1. IGZO [R3m], Ge substituting for Ga, ordered model, charge +1, no free-carrier scattering, 1e20 defects/cm³, averaged over directions: r²SCAN + T-matrix and Boltzmann transport (remark: this method missed its lab check on dopants that give free carriers; the defect's scattering is probably a little low; the real, disordered material conducts heat much less well) lattice thermal conductivity at 300 K (with only the defect's force-constant change) 24.3 W/(m K)
2. diffusion of the Sc vacancy along the Σ5 (210)[001] symmetric tilt grain boundary in L12 Al3Sc: RPBE (remark: not checked against measurements) migration barrier (along [001]) 1.74 eV, migration barrier (along [1-20]) 2.26 eV, migration barrier in the easiest direction minus the bulk's -1.49 eV, migration barrier in the easiest direction minus the bulk's, plus the segregation energy -1.75 eV